Computed values

We ran r²SCAN+U on Tl3NpCl6 (P21/c) and found that its unsigned on-site spin magnetic moment (Np, w/ SOC) is 3.57 μB and its total spin magnetic moment with spin-orbit coupling is 3.88 μB per formula unit.
We ran r2SCAN on NbVAu (Fmm2, orthorhombic) and found that its unsigned on-site spin magnetic moment (V, w/ SOC) is 1.27 μB.
When Ce3NiPt2In3 (P-62m) is calculated with r2SCAN, the unsigned on-site spin magnetic moment (Ce, w/ SOC) is 0.83 μB and the total spin magnetic moment with spin-orbit coupling is 2.74 μB per formula unit.
When Na$_{2}$LaPuO$_{6}$ (P2$_{1}$/c, monoclinic) is calculated with r2SCAN, the unsigned on-site spin magnetic moment (Pu, w/ SOC) is 1.08 μB.
When CoAu$_{2}$F$_{8}$ (C2/m, monoclinic) is calculated with r²SCAN+U+rVV10, the unsigned on-site spin magnetic moment (Co, w/ SOC) is 2.96 μB and the total spin magnetic moment with spin-orbit coupling is 3.71 μB per formula unit.
When LiCm$_{2}$HO$_{3}$ (Immm, orthorhombic) is calculated with r2SCAN, the magnitude of the Cm spin magnetic moment with spin-orbit coupling is 6.19 μB.
We ran r2SCAN on Am(BF$_{4}$)$_{3}$ (P6$_{3}$/m, hexagonal) and found that its unsigned on-site spin magnetic moment (Am, w/ SOC) is 5.35 μB and its total spin magnetic moment with spin-orbit coupling is 5.83 μB per formula unit.
We ran r²SCAN+U on RbNa$_{2}$NpI$_{6}$ (R3, rhombohedral) and found that its unsigned on-site spin magnetic moment (Np, w/ SOC) is 3.75 μB and its total spin magnetic moment with spin-orbit coupling is 3.89 μB per formula unit.